Calculated properties

## LiAsO$_{3}$ (No. 167), under biaxial strain of +1% in the (0001) plane
PBEsol results
E$_{strain}$: 0.675 meV/atom
mean in-plane stress σ$_{∥}$ (positive = tensile): 1.415 GPa

## dhcp Al (P63/mmc), +3% biaxial strain in the (0001) plane
EAM (force field) results
E$_{strain}$: 9.551 meV/atom
mean in-plane stress σ$_{∥}$ (positive = tensile): 3.049 GPa

## MgTiGeO$_{5}$ (No. 38), under biaxial strain of +1.5% in the (100) plane
rigid-ion Morse (force field) results
E$_{strain}$: 5.576 meV/atom
mean in-plane stress σ$_{∥}$ (positive = tensile): 5.178 GPa

## Al$_{2}$PAs (No. 156), +0.5% axial strain in the [11$\bar{2}$0] direction
LDA results
E$_{strain}$: 0.197 meV/atom
uniaxial stress (+ tensile, − compressive): 0.591 GPa

## Ga5PAs4 (I-4), +0.75% biaxial strain in the (001) plane
PET-OMat-S (machine-learned potential) results
E$_{strain}$: 0.873 meV/atom
mean in-plane stress σ$_{∥}$ (positive = tensile): 0.787 GPa

## Ge$_{2}$SiN$_{4}$ (No. 9), (001)-plane biaxial strain: +2.4%, cell clamped out of plane
PBEsol results
E$_{strain}$: 19.24 meV/atom
mean in-plane stress σ$_{∥}$ (positive = tensile): 11.61 GPa

## Ge$_{5}$Si (No. 44), under biaxial strain of +1.5% in the (001) plane
LDA results
E$_{strain}$: 4.275 meV/atom
mean in-plane stress σ$_{∥}$ (positive = tensile): 2.098 GPa

## chalcopyrite CuGaSe$_{2}$, ε = +1% along [001], all other strain components zero
PBEsol+D3(BJ) results
E$_{strain}$: 0.663 meV/atom
uniaxial stress (+ tensile, − compressive): 0.964 GPa

## SrHfBi$_{2}$Sb$_{2}$ (No. 39), under biaxial strain of -1.5% in the (100) plane
PET-MAD-S 1.6 (machine-learned potential) results
E$_{strain}$: 4.506 meV/atom
mean in-plane stress σ$_{∥}$ (positive = tensile): -1.660 GPa

## Ti2PtPdSi2 (Pmn21), +1% biaxial strain in the (100) plane
PET-OMAD-S (machine-learned potential) results
E$_{strain}$: 1.996 meV/atom
mean in-plane stress σ$_{∥}$ (positive = tensile): 2.251 GPa

## MnFePtCo$_{5}$ (No. 47), -2.4% axial strain in the [001] direction
SevenNet-0 (machine-learned potential) results
E$_{strain}$: 3.386 meV/atom
uniaxial stress (+ tensile, − compressive): -3.961 GPa

## 14H-SiC, under biaxial strain of -3.6% in the (0001) plane
PBEsol results
E$_{strain}$: 56.05 meV/atom
mean in-plane stress σ$_{∥}$ (positive = tensile): -24.78 GPa

## In$_{3}$GaAsSb$_{3}$ (No. 8), ε = +1.5% along [100], all other strain components zero
PET-OMat-S (machine-learned potential) results
E$_{strain}$: 1.739 meV/atom
uniaxial stress (+ tensile, − compressive): 1.114 GPa

## Cd$_{3}$Se$_{2}$Te (No. 156), sheared by +3.6% between the [1$\bar{1}$00] and [11$\bar{2}$0] axes
PBEsol results
E$_{strain}$: 1.985 meV/atom
shear stress: 0.597 GPa

## PdSeS (No. 14), ε = +1% along [001], all other strain components zero
r2SCAN+rVV10 results
E$_{strain}$: 0.224 meV/atom
uniaxial stress (+ tensile, − compressive): 0.327 GPa

## SrHg$_{2}$Si$_{2}$ (No. 44), under biaxial strain of -2.4% in the (001) plane
SevenNet-l3i5 (machine-learned potential) results
E$_{strain}$: 6.058 meV/atom
mean in-plane stress σ$_{∥}$ (positive = tensile): -1.787 GPa

## Co$_{3}$Ni$_{2}$Si$_{10}$ (No. 12), ε = +3% along [010], all other strain components zero
MACE-MPA-0 (machine-learned potential) results
E$_{strain}$: 10.06 meV/atom
uniaxial stress (+ tensile, − compressive): 7.802 GPa

## Zn$_{3}$SeTe$_{2}$ (No. 36), under biaxial strain of +4.5% in the (001) plane
PBE results
remark: doubtful
E$_{strain}$: 30.24 meV/atom

## SrCaVO$_{4}$ (No. 107), sheared by +2.25% between the [001] and [110] axes
MACE-MPA-0 (machine-learned potential) results
E$_{strain}$: 1.241 meV/atom
shear stress: 1.353 GPa

## K$_{2}$CO$_{3}$ (No. 194), -3% axial strain in the [0001] direction
PBE results
E$_{strain}$: 1.217 meV/atom
uniaxial stress (+ tensile, − compressive): -0.594 GPa

## GeSiN2O (Cm), -0.5% uniaxial strain along [100]
PET-MAD-S 1.6 (machine-learned potential) results
E$_{strain}$: 0.191 meV/atom
uniaxial stress (+ tensile, − compressive): -0.933 GPa

## Pb$_{2}$MgSSe$_{2}$ (No. 71), (010)-plane biaxial strain: +3%, cell clamped out of plane
PBE results
E$_{strain}$: 18.84 meV/atom
mean in-plane stress σ$_{∥}$ (positive = tensile): 3.403 GPa

## AuBr, ultrathin sheet, biaxial strain ε$_{∥}$ = +2%
PBEsol results
E$_{strain}$: 2.349 meV/atom
mean normal membrane stress (tension positive): 0.437 N/m

## NiCu (No. 12), -2.4% axial strain in the [010] direction
EAM (force field) results
E$_{strain}$: 4.696 meV/atom
uniaxial stress (+ tensile, − compressive): -5.731 GPa